Calculated properties

## ZrPd4Zn5 (P4/mmm, no. 123), neutral Pd vacancy (VPd) (next to 5 Pd, 8 Zn and 1 Zr), 40-atom supercell
optB86b-vdW results
density of states within about 0.4 eV of the Fermi level: 0.455 states/eV per atom

## LaScP(100) slab (I4/mmm, no. 139), 6.3 Å thick film
rev-vdW-DF2 results
density of states within about 0.2 eV of the Fermi level: 1.138 states/eV per atom

## ordered Mg0.5Hg0.5S, (010)-oriented slab, thickness ≈ 9 Å, indices referred to the ordered cell
DFT-LDA results
ionization energy: 5.9 eV

## HfZr2TiN2 (Amm2), (010) surface, 7.6 Å film
r2SCAN meta-GGA results
remark: doubtful: it includes the strain energy of another functional's geometry
surface energy: 2.4 J/m2

## Sn3PtS7Te (R3m), Al substituting for Sn, 1 in 6
r2SCAN+D3(BJ) results
theoretical widest gap near the Fermi level: 0.400 eV
theoretical gap between filled and empty levels: 0.000 eV

## Nb8Rh(110) slab (I4/mmm, no. 139), 13.7 Å thick film
DFT-LDA results
remark: doubtful: it includes the strain energy of another functional's geometry
surface energy: 2.8 J/m2

## HfTiSe3Te (P2_1/m, no. 11), Ta incorporated on the Ti sublattice (TaTi), 1-in-4 replacement
r2SCAN+D3(BJ) results
lattice constant a: 6.408 Å
lattice constant b: 3.690 Å
lattice constant c: 12.68 Å
mean distance from the doped site to its 6 nearest neighbours: 2.604 Å
change in volume per atom: 0.201 %

## Ti2CrCN2 (Immm), (001) surface, 13.3 Å film
r2SCAN meta-GGA results
surface energy: 2.9 J/m2

## Cr3Rh5 (Amm2, no. 38)
r2SCAN+rVV10 results
density of states within about 0.4 eV of the Fermi level: 1.089 states/eV per atom
spin polarisation near the Fermi level: 48.23 %
largest spin moment on one atom: 2.946 μB

## TiW2 (I4/mmm), (100) surface, 11.0 Å film
MACE-MPA-0 (machine-learned potential) results
surface energy: 3.3 J/m2

## Sn2PtSe6 (P-31m, no. 162)
r2SCAN+rVV10 results
bulk modulus: 33 GPa

## ordered Ba0.75Sr0.25O (Cmmm, no. 65)
r2SCAN meta-GGA results
theoretical band gap: 2.4 eV